Computed values

We ran TASK on a thin film exposing the (110) face of Ta3MnRu2 (~9 Å thick) and found that its vacuum work function is 4.39 eV.
When the (001) surface of CaLa4Te5 (I4/mmm) (16.0 Å thick film) is calculated with HISS, the vacuum work function is 2.95 eV.